First-principles data

We ran r²SCAN on CoNi7 (Fm-3m) and found that its net spin moment is 0.9 Bohr magnetons per atom.
When NaCl-type GaTe (shear strain of +6.75% between the [001] and [110] directions) is calculated with r²SCAN (remark: doubtful), the total energy per atom referenced to zero strain is 8.977 meV/atom.
We ran HSE06+D3(BJ) on ordered SbSeI0.25Cl0.75 (Cm) and found that its hole eff. mass (directional harmonic avg.) is 0.488 m₀ and its energy relative to the composition-weighted average of SbSeCl and SbSeI in their R-3m forms is 3.858 meV/atom.
We ran GW (G0W0 from r²SCAN) on MoSTe (R3m) (biaxially strained by +2% in the (0001) plane, cell otherwise fixed) and found that its calculated E_g^dir is 1.630 eV.
When CaSn2Te3 (P-3m1) is calculated with HSE, the lowest optical phonon frequency at Γ (imaginary shown as negative) is 34.16 cm⁻¹.
We ran vdW-DF3-opt2 on V3CoIr2 (C2/m) (remark: doubtful: the cell and its end members may not have kept one structure) and found that its energy relative to the composition-weighted average of VIr and VCo in their P4/mmm forms is -2.195 meV/atom.
We ran PET-OMAD-S+D3(BJ) (machine-learned potential) on ordered Cd0.2Mg0.4Zn0.4S0.4Te0.6 (Cm) and found that its G_VRH is 17.23 GPa, its isotropic Young's modulus in the Voigt–Reuss–Hill (VRH) scheme is 46.56 GPa, its highest zone-center phonon frequency of the computed cell is 364.8 cm⁻¹, its energy relative to the composition-weighted average of CdZn4S2Te3 and CdMg4S2Te3 in their Cm forms is 26.10 meV/atom, its Hill-averaged Poisson ratio is 0.351 and its longitudinal sound velocity v_l (polycrystalline) is 3.991 km/s.
When NaTlS (P4/nmm) is calculated with DFT-LDA, the atomic volume is 23 A^3/atom.
We ran PET-OMat-S (machine-learned potential) on Ta4GaSiN2 (P-6m2) and found that its ΔH_f is -0.6 eV atom⁻¹.
When TaNb5S6 (P-31m) is calculated with DFT-LDA, the ΔH_f is -1.2 eV atom⁻¹.
When CuAl3 (Pm-3n) is calculated with GGA-PBEsol, the atomic volume is 15 A^3/atom.
We ran mBEEF on Ti2MoAu (P4/mmm) and found that its density of states within about 0.2 eV of the Fermi energy is 0.794 states/eV per atom and its average Fermi velocity is 3.338 10⁵ m/s.